Relaxed structures from a DFT study of interstitial O near the interface of orthorhombic Hf0.5Zr0.5O2(100) on amorphous SiO2

They can include metastable forms and reference structures, such as a clean host or a free molecule. Learned potentials proposed many of the starting structures, and made any amorphous part.

A periodic cell (Hf50O349Si74Zr50, charge -1, net moment 1 μB), relaxed in HSE06:
523
Lattice="11.3553 11.343 0 -11.2586 11.343 0 0 0 25.8547" pbc="T T T"
O -1.608 7.977 0.021
O -1.566 19.321 0.037
O -0.094 10.241 0.051
O -0.047 21.587 0.06
O 2.891 5.993 0.158
O -6.339 7.639 0.244
O 4.966 7.64 0.246
O -4.507 12.404 0.164
O 6.79 12.406 0.193
O 2.938 17.344 0.167
O 0.36 6.778 0.315
O -4.03 8.844 0.256
O 7.275 8.844 0.27
O -1.938 13.228 0.286
O 9.361 13.228 0.292
O 0.404 18.125 0.331
O -8.849 10.925 0.387
O 2.457 10.914 0.386
O -6.349 15.479 0.409
O 4.951 15.478 0.413
Zr -2.189 4.124 0.961
Hf 1.1 4.968 0.959
Zr -8.845 13.174 0.96
Zr 2.458 13.167 0.976
Zr -2.136 15.463 0.969
Hf 1.156 16.32 0.98
Hf -7.739 9.302 1.082
Hf 3.566 9.292 1.076
Zr -0.006 8.584 1.211
Zr 0.037 19.931 1.223
Zr 4.65 5.836 1.311
Zr -4.468 10.69 1.283
Zr 6.835 10.686 1.299
Zr 4.699 17.181 1.315
Hf -3.076 7.393 1.405
Hf -0.794 11.937 1.442
Hf 10.51 11.942 1.447
Hf -5.341 14.124 1.365
Hf 5.957 14.126 1.376
Hf -3.031 18.737 1.422
O -2.512 10.742 1.747
O -0.394 3.705 1.844
O 8.791 10.747 1.758
O -7.015 12.961 1.786
O 4.288 12.959 1.799
O -4.71 6.198 1.873
O 1.867 8.45 1.889
O -0.343 15.054 1.856
O -4.671 17.549 1.893
O 1.913 19.802 1.892
O 2.014 3.404 2.438
O -5.983 10.089 2.412
O 5.318 10.083 2.417
O -3.571 14.67 2.439
O 7.733 14.667 2.437
O 0.932 1.088 2.46
O 0.978 12.428 2.464
O 2.061 14.74 2.455
O -2.416 5.607 2.585
O -1.4 7.927 2.565
O -2.376 16.952 2.604
O -1.355 19.27 2.578
O 3.2 5.58 2.66
O -7.15 7.911 2.663
O 4.159 7.908 2.671
O -0.277 10.225 2.691
O -4.778 12.364 2.727
O 3.233 16.924 2.652
O -0.233 21.573 2.698
O 6.517 12.362 2.758
O 0.705 6.148 2.93
O 0.747 17.495 2.94
O -3.818 8.688 2.958
O 7.486 8.694 2.969
O -8.287 10.74 3.031
O 3.016 10.74 3.029
O -5.965 15.389 3.004
O 5.335 15.4 3.001
O -1.516 1.628 3.107
O -1.467 12.969 3.1
Zr 0.254 2.846 3.623
Zr 2.424 7.321 3.627
Zr 4.638 11.847 3.63
Zr -6.655 11.86 3.622
Zr 0.299 14.187 3.63
Zr 2.471 18.672 3.627
Zr -4.246 5.117 3.658
Zr -2.039 9.692 3.73
Zr 9.268 9.692 3.741
Zr -4.202 16.458 3.67
Hf 3.427 4.075 4.026
Hf -1 6.297 4.021
Hf -5.654 8.593 3.971
Hf 5.652 8.587 3.978
Hf -10.046 10.88 3.987
Hf 1.258 10.875 3.991
Hf -3.312 13.16 4.018
Hf 7.995 13.152 4.03
Hf 3.472 15.42 4.023
Hf -0.957 17.641 4.034
O -0.962 4.243 4.519
O -5.474 6.535 4.469
O 5.849 6.536 4.502
O 1.261 8.793 4.503
O -3.205 11.109 4.519
O 8.106 11.102 4.538
O -7.76 13.332 4.458
O 3.564 13.335 4.47
O -0.915 15.585 4.53
O 1.299 20.138 4.5
O 0.509 1.281 5.027
O -6.241 10.347 5.033
O 5.072 10.339 5.036
O 0.563 12.62 5.029
O 2.756 5.814 5.123
O -1.731 8.093 5.053
O -3.958 14.903 5.07
O 7.343 14.902 5.057
O 2.803 17.157 5.115
O -1.691 19.434 5.063
O 1.681 3.547 5.23
O -2.832 5.825 5.214
O 1.73 14.89 5.232
O -2.783 17.16 5.245
O -7.359 8.078 5.255
O 3.952 8.074 5.265
O -0.582 10.371 5.264
O -5.089 12.65 5.288
O -0.54 21.718 5.276
O 6.246 12.632 5.35
O 0.196 6.536 5.705
O -4.338 8.826 5.659
O 6.97 8.821 5.676
O -8.829 11.094 5.706
O 2.494 11.087 5.708
O -2.088 13.37 5.74
O -6.571 15.608 5.711
O 4.735 15.606 5.709
O 0.241 17.879 5.714
O 9.222 13.37 5.751
Zr -2.207 4.083 6.299
Zr 4.569 6.343 6.299
Zr 0.08 8.63 6.272
Zr -4.454 10.913 6.277
Zr 6.853 10.884 6.303
Zr -8.955 13.139 6.288
Zr 2.355 13.138 6.291
Zr -2.15 15.417 6.316
Zr 4.618 17.689 6.281
Zr 0.12 19.972 6.278
Hf -3.191 7.435 6.59
Hf -7.661 9.683 6.617
Hf 3.661 9.672 6.623
Hf -0.897 11.976 6.615
Hf 10.405 11.972 6.616
Hf -3.149 18.766 6.616
Hf 1.357 5.133 6.663
Hf -5.401 14.221 6.662
Hf 5.896 14.221 6.669
Hf 1.41 16.478 6.66
O -4.886 6.244 7.099
O 1.933 8.568 7.131
O 1.97 19.903 7.118
O -0.377 3.991 7.163
O -2.624 10.821 7.152
O 8.672 10.842 7.184
O -7.125 13.106 7.182
O 4.178 13.092 7.196
O -0.315 15.341 7.167
O -4.851 17.591 7.174
O 0.816 1.136 7.591
O -1.411 7.955 7.628
O 0.88 12.471 7.587
O -1.373 19.303 7.636
O 3.136 5.66 7.694
O -5.893 10.24 7.661
O 5.41 10.234 7.666
O -3.642 14.796 7.744
O 7.664 14.784 7.714
O 3.188 17.009 7.682
O -2.542 5.695 7.831
O -7.038 7.984 7.85
O -0.268 10.219 7.816
O -0.231 21.564 7.829
O 1.96 3.398 7.93
O 4.304 7.953 7.858
O -4.71 12.5 7.866
O 2.024 14.741 7.932
O -2.492 17.038 7.865
O 6.56 12.508 7.99
O 0.742 6.267 8.33
O -3.787 8.569 8.311
O 7.516 8.57 8.332
O -8.253 10.81 8.341
O 0.802 17.635 8.328
O -1.552 1.775 8.41
O 3.076 10.818 8.362
O -1.488 13.12 8.367
O -6.021 15.323 8.435
O 5.285 15.317 8.412
Zr 0.155 2.892 8.949
Zr -4.374 5.23 8.899
Zr 2.502 7.436 8.877
Zr -2.075 9.74 8.872
Zr 9.217 9.736 8.899
Zr -6.486 11.977 8.95
Zr 0.209 14.219 8.949
Zr -4.31 16.559 8.949
Zr 2.547 18.783 8.87
Zr 4.788 11.972 8.969
Hf -10.085 10.845 9.143
Hf -1.104 6.428 9.172
Hf 1.229 10.812 9.154
Hf -1.041 17.776 9.187
Hf -5.612 8.713 9.28
Hf 5.702 8.692 9.336
Hf -3.357 13.284 9.347
Hf 3.461 15.375 9.347
Hf 3.406 4 9.353
Hf 7.97 13.283 9.356
O 1.188 8.76 9.64
O 1.272 20.134 9.641
O -5.605 6.623 9.669
O -1.016 4.364 9.819
O -0.926 15.732 9.813
O 5.798 6.62 9.889
O -2.926 11.298 9.946
O -7.789 13.276 9.92
O 8.316 11.303 9.977
O 3.589 13.315 9.98
O 0.586 1.226 10.098
O 0.681 12.554 10.089
O -1.711 8.169 10.217
O 2.776 17.17 10.24
O -1.624 19.51 10.219
O 2.684 5.816 10.265
O -6.24 10.427 10.267
O 5.17 10.458 10.265
O -2.911 5.994 10.384
O 3.831 8.2 10.427
O -0.572 10.374 10.357
O -5.056 12.662 10.389
O 7.332 15.068 10.405
O -2.859 17.336 10.43
O -0.543 21.728 10.361
O -7.431 8.186 10.512
O -3.991 15.065 10.478
O 1.57 3.54 10.639
O 6.235 12.802 10.634
O 1.658 14.884 10.613
O -4.272 9.023 10.903
O 7.067 8.987 10.946
O -0.022 6.564 11.006
O -2.037 13.582 11.035
O 4.701 15.664 11.043
O 0.091 17.929 11.005
O -2.176 2.233 11.147
O -9.045 10.884 11.106
O 2.308 10.858 11.096
O -6.723 15.571 11.074
Zr 0.125 8.675 11.446
Zr 4.498 17.764 11.424
Zr 0.206 20.035 11.434
Zr -2.293 4.309 11.487
Zr 4.362 6.39 11.46
Zr -9.105 12.928 11.492
Zr 2.23 12.871 11.503
Zr -2.206 15.611 11.481
Zr -4.591 11.052 11.608
Hf -1.29 11.777 11.623
Hf 10.019 11.772 11.646
Zr 6.736 10.983 11.69
Hf -3.084 7.604 11.804
Hf 1.289 16.614 11.837
Hf 1.186 5.278 11.869
Hf -2.984 18.917 11.873
O -4.933 6.437 12.132
Hf 5.942 14.413 12.112
O 1.812 8.254 12.27
Hf 3.421 9.435 12.315
Hf -7.907 9.558 12.268
O 1.897 19.653 12.273
O -0.494 4.006 12.515
Hf -5.408 14.887 12.457
O -0.375 15.351 12.5
O 0.241 1.508 12.591
O 8.454 11.115 12.597
O -2.899 11.24 12.564
O 0.327 12.847 12.586
O -5.366 17.044 12.673
O 3.06 17.202 12.817
O 2.923 5.829 12.906
O 4.673 7.818 12.867
O -1.442 8.232 12.872
O -0.391 10.381 12.922
O -2.406 17.176 12.923
O -1.369 19.589 12.88
O -0.287 21.722 12.935
O -2.548 5.856 12.971
O -6.126 10.577 13.042
O 3.532 12.416 12.97
O -7.86 12.462 12.981
O -5.267 12.88 12.978
O -6.685 7.832 13.132
O 5.171 10.448 13.096
O 6.142 12.654 13.151
O 7.48 15.212 13.218
O 1.813 3.319 13.335
O 1.953 14.663 13.254
Si 0.215 2.878 13.413
O 7.146 7.961 13.41
Si 0.349 14.231 13.392
O -3.504 15.099 13.351
Si -5.206 7.313 13.536
O -4.024 8.354 13.492
O 4.593 14.822 13.586
O 0.677 5.925 13.744
Si -6.47 12.047 13.703
O 0.852 17.247 13.746
Si 4.838 11.899 13.788
O -6.832 14.889 13.822
Si 5.966 6.952 13.881
Si -1.024 9.344 14.003
Si -0.907 20.679 14.015
Si -3.518 5.22 14.125
O -8.561 9.911 14.135
O 2.716 9.871 14.153
Si -3.105 16.461 14.229
Si 2.324 17.514 14.3
Si 2.133 6.167 14.356
Si 3.212 14.898 14.373
Si 2.996 3.571 14.521
O -4.838 6.1 14.588
O 0.257 8.84 14.82
O 0.379 20.127 14.799
O -0.37 2.672 14.857
O -0.166 14.062 14.86
O -4.338 17.244 14.861
O -2.159 9.643 15.119
O 9.205 9.597 15.127
Si 1.957 20.329 15.135
O 4.989 7.188 15.184
O 2.389 7.488 15.203
Si 1.835 9.002 15.17
O 2.932 16.279 15.157
O 2.597 18.835 15.161
O 2.618 4.927 15.285
O -6.464 12.161 15.338
O 4.797 12.062 15.415
O -2.053 16.304 15.447
O -2.651 5.043 15.474
O 2.904 13.748 15.475
O -8.474 13.72 15.588
O -10.896 11.677 15.983
O 0.384 11.69 15.99
Si -0.29 1.784 16.201
Si -0.19 13.174 16.198
O -1.812 7.398 16.445
Si -7.155 13.221 16.376
Si 4.135 13.216 16.369
O 5.091 14.532 16.548
O -1.632 18.742 16.511
Si -2.126 8.986 16.613
O 9.529 12.902 16.642
O -1.747 13.013 16.583
O -6.239 14.557 16.584
Si -1.997 20.315 16.639
Si -1.929 5.813 16.713
O -9.477 9.602 16.653
O 1.758 9.62 16.689
Si -1.681 17.155 16.779
O -0.539 5.05 17.043
Si 0.512 10.541 17.145
Si 0.645 21.873 17.133
O 0.496 2.67 17.297
O 0.599 14.026 17.322
O -3.773 14.442 17.334
O 7.524 14.431 17.334
O -0.297 16.503 17.312
O -3.549 9.168 17.423
O 7.844 9.172 17.442
O -0.893 9.731 17.378
O -0.763 21.08 17.377
Si 6.068 14.946 17.763
Si -5.229 14.957 17.774
O -7.523 12.712 17.878
O 3.697 12.785 17.876
Si 8.722 13.529 17.887
Si -2.546 13.565 17.864
O -2.661 16.906 18.021
Si -0.257 3.85 18.108
O -2.706 5.608 18.098
Si -0.116 15.168 18.215
O -5.183 16.522 18.192
O 6.123 16.52 18.17
O -10.375 11.328 18.505
O 0.798 11.373 18.511
O -1.599 3.135 18.704
O -3.101 12.304 18.69
O 8.104 12.324 18.748
O -1.512 14.484 18.719
Si -4.252 8.934 18.893
Si 7.122 8.918 18.898
Si -3.987 5.835 19.013
Si -3.902 17.163 18.984
O -5.671 14.091 19.067
O 5.589 14.108 19.055
O -5.866 9.051 19.193
O 5.51 9.053 19.192
O 0.637 4.355 19.325
O -4.001 7.405 19.309
O 7.377 7.388 19.299
Si -6.97 13.179 19.346
Si 4.281 13.211 19.345
O 0.778 15.545 19.482
O 1.314 6.897 19.69
O 1.314 18.181 19.718
O -3.552 9.991 19.891
O 7.824 9.961 19.917
O 0.62 9.373 20.028
Si 0.318 10.939 19.991
O 10.104 11.248 20.038
Si -2.798 11.41 19.993
Si 8.527 11.406 20.002
O 0.615 20.683 20.025
Si 0.396 22.265 19.957
O 4.724 11.88 20.119
O -1.241 11.169 20.178
O -6.52 11.87 20.151
O -3.84 5.082 20.427
Si 1.166 5.436 20.367
O -8.232 8.669 20.424
O 3.126 8.709 20.424
O -7.937 13.989 20.383
O 3.346 14.017 20.413
O -3.771 16.408 20.408
Si 1.24 16.731 20.442
Si 1.586 8.231 20.565
Si -6.629 8.77 20.619
Si 4.73 8.796 20.611
Si 1.58 19.538 20.566
O 2.624 5.063 20.911
O 2.722 16.456 20.987
O -10.26 11.718 21.158
O 1.053 11.76 21.154
O -6.179 15.722 21.222
O -3.27 12.24 21.268
O 8.11 12.187 21.328
O 5.157 15.667 21.262
Si 3.576 3.89 21.425
O -6.099 7.433 21.368
O 5.235 7.458 21.369
Si 3.638 15.239 21.471
O 0.196 5.54 21.663
O -6.271 9.919 21.707
O 5.093 9.955 21.688
Si -6.563 11.495 21.728
Si 4.743 11.518 21.7
Si -4.664 15.966 21.679
Si 6.663 15.955 21.712
O 0.255 16.837 21.725
O 1.071 7.958 22.082
O 1.071 19.289 22.087
O -4.048 14.597 22.25
O 7.336 14.597 22.248
O -7.987 11.769 22.377
O 3.327 11.763 22.383
Si -4.017 13.005 22.437
Si 7.319 13.002 22.436
O 5.813 12.428 22.497
Si -9.561 11.967 22.577
Si 1.754 11.982 22.578
O -5.495 12.37 22.564
O -4.777 5.767 22.846
Si 0.471 6.639 22.829
O -4.725 17.114 22.825
Si -5.819 7.012 22.909
Si 5.499 7.017 22.906
Si 0.503 17.972 22.858
O 3.357 3.641 23.017
O 3.422 14.989 23.061
O 1.383 2.102 23.159
O 1.446 13.456 23.172
O 4.125 6.668 23.665
O -0.882 6.772 23.694
O -10.058 10.897 23.696
O 1.25 10.906 23.689
O 4.166 18.009 23.674
O -0.853 18.112 23.714
O 1.645 6.236 23.844
O -5.121 8.215 23.762
O 6.196 8.212 23.771
O 8.121 12.736 23.816
O -3.16 12.761 23.791
O 1.685 17.596 23.87
Si 2.495 2.832 24.133
Si 2.55 14.175 24.161
Si 2.858 6.94 24.672
Si 2.906 18.293 24.685
O -7.96 13.071 24.974
O 3.348 13.062 24.994
O 2.701 8.466 25.171
O 2.753 19.82 25.178
Si -1.1 6.44 25.283
Si -5.414 8.67 25.268
Si 5.896 8.67 25.273
Si -10.158 11.084 25.282
Si 1.152 11.083 25.277
Si -3.317 13.249 25.296
Si 7.976 13.245 25.313
Si -1.057 17.783 25.303
O 1.864 3.571 25.488
O -0.616 4.797 25.541
O 1.917 14.911 25.515
O -0.565 16.143 25.556
O -6.083 10.095 25.652
O 5.225 10.094 25.655
O -3.805 14.747 25.663
O 7.492 14.746 25.664
O 0.59 1.206 25.794
O -2.651 5.894 25.828
O 0.642 12.546 25.796
O -2.605 17.235 25.849
